Calculated properties

[RPBE-D3(0) on r²SCAN+rVV10 geometries] one H₂S molecule on free-standing graphene with a hexagonal pore made by removing one C6 ring (remark: r2SCAN+rVV10 missed its lab check on the few such cases measured; one such state, which may not be the lowest): energy relative to the free gas, dissociated and chemisorbed = -9.41 eV